A (101) film of Mg4GaSn (about 11 Å thick ({111} on the underlying cubic axes), with Cd for the outermost Mg) was studied in hybrid DFT (HSE06), where its work function Φ equals 4.32 eV.
Within N12, a neutral Al antisite on the Ta site (AlTa) in rhombohedral Ta2CoAl3 (R-3m, No. 166) (supercell of 24 atoms) is found to have an electronic DOS in a window of about ±0.4 eV centered on the Fermi energy of 0.686 states/eV per atom.
The (110) surface of YScCu2 (P4/mmm) (9.4 Å film) was studied in DFT (r2SCAN), where its calculated band-gap energy equals 0.00 eV.
Within r2SCAN+D3(BJ), a neutral La vacancy (VLa) in tetragonal LaYBi (P4/nmm, No. 129) (relative to the pure elements, supercell of 24 atoms) (remark: doubtful: it includes the strain energy of another functional's geometry) is found to have an energy of formation of 2.82 eV.
The (10-10) surface of NiCu (P63/mmc) (6.4 Å film) was studied in DFT (PBEsol), where its work function Φ equals 5.03 eV.
orthorhombic CaAuInGa(110) (Cmc21, No. 36) (slab thickness = 4.2 Å) was studied in DFT (PBEsol), where its surface formation energy equals 0.99 J/m².
Within r2SCAN+rVV10, a sheet of monoclinic Mg2MnCl6 (C2/m, No. 12) (thickness 1 layer) is found to have a hole eff. mass (directional harmonic avg.) of 1.579 m₀ and a largest local spin magnetic moment μ_spin of 4.562 μB.
A Zn substitutional on Pd (ZnPd) (next to 8 Ni and 4 Pd) in monoclinic PtPd3Ni4 (C2/m, No. 12) (substituted fraction x = 1/12) was studied in DFT (r2SCAN), where its total magnetization of the cell equals 18.72 μB.
Within DFT (r2SCAN), the (010) surface of In3Al2As4Sb (Imm2) (6.4 Å film) is found to have a surface formation energy of 0.68 J/m².
monoclinic Ba2Au6Tl3In3 (Pm, No. 6) was studied in optB88-vdW, where its electronic DOS in a window of about ±0.4 eV centered on the Fermi energy equals 0.391 states/eV per atom.
Within PET-OMat-S (machine-learned potential), tetragonal ZrVAg (P4/nmm, No. 129) is found to have a modulus of rigidity (Hill average) of 26.11 GPa, an E_VRH of 72.04 GPa, a single-crystal elastic constant C11 of 145.7 GPa, a single-crystal elastic constant C12 of 67.14 GPa, a single-crystal elastic constant C13 of 87.76 GPa and a single-crystal elastic constant C33 of 121.9 GPa.
orthorhombic Sc3GeTe2(001) (Fddd, No. 70) (slab thickness = 6.0 Å) was studied in hybrid DFT (HSE06), where its work function Φ equals 3.69 eV.
A Zr substitutional on Ta (ZrTa) in cubic TiTaNbRh (F-43m, No. 216) (substituted fraction x = 1/8) was studied in DFT (r2SCAN), where its electronic DOS in a window of about ±0.4 eV centered on the Fermi energy equals 0.899 states/eV per atom.
tetragonal BeAg2SnS4 (I-42m, No. 121) was studied in HISS, where its calculated smallest valence-to-conduction band gap at the same k-point equals 2.002 eV and its hole eff. mass (directional harmonic avg.) equals 0.478 m₀.
Within DFT (PBEsol), a neutral Y vacancy (VY) in tetragonal YMnRuC2 (I-4m2, No. 119) (relative to the pure elements, supercell of 25 atoms) is found to have an energy of formation of 3.47 eV.
Within MS0, the (010) surface of Sc3InGaN5 (Imm2) (9.0 Å film) is found to have an EA of 2.62 eV.
Within DFT (r2SCAN), rhombohedral CdIn4As4Se(11-20) (R3m, No. 160) (slab thickness = 8.6 Å) is found to have a surface formation energy of 0.52 J/m².
Within DFT (PBEsol), a Cr substitutional on In (CrIn) (6-fold site) in trigonal Pt2In3 (P-3m1, No. 164) (substituted fraction x = 1/18) (remark: doubtful) is found to have an electronic DOS in a window of about ±0.4 eV centered on the Fermi energy of 0.302 states/eV per atom, a total magnetization of the cell of 4.024 μB and a largest local spin magnetic moment μ_spin of 3.422 μB.
Within DFT (PBEsol), PrTeCl (P4/nmm) is found to have a magnetic moment per atom of 0.67 μB per atom.
Within hybrid DFT (HSE06), tetragonal CaGa2Al2(100) (P4/nmm, No. 129) (slab thickness = 4.3 Å) (remark: doubtful) is found to have an electronic DOS in a window of about ±0.2 eV centered on the Fermi energy of 0.222 states/eV per atom.
tetragonal Ni8Al(001) (I4/mmm, No. 139) (slab thickness = 5.2 Å) was studied in DFT (PBEsol), where its average nearest-neighbor distance equals 2.420 Å, its height difference between the highest and lowest nuclei in the film equals 3.553 Å and its closest atom–atom distance equals 2.407 Å.
A neutral Ga vacancy (VGa) in tetragonal AuGa2Se4 (P-42m, No. 111) (supercell of 28 atoms) was studied in DFT (r2SCAN), where its average outward relaxation of the first-neighbor shell around the defect equals -0.624 Å and its max. displacement of host atoms equals 0.885 Å.
Within DFT (PBEsol), a neutral Sb vacancy (VSb) (site 2 of 6) in triclinic InGa7As2Sb6 (P1, No. 1) (supercell of 32 atoms) is found to have an average outward relaxation of the first-neighbor shell around the defect of -0.575 Å and a max. displacement of host atoms of 1.057 Å.
Within mBEEF, monoclinic Y4CoPd (C2/c, No. 15) (remark: doubtful: it includes the strain energy of another functional's geometry) is found to have a formation energy per atom of -0.37 eV atom⁻¹.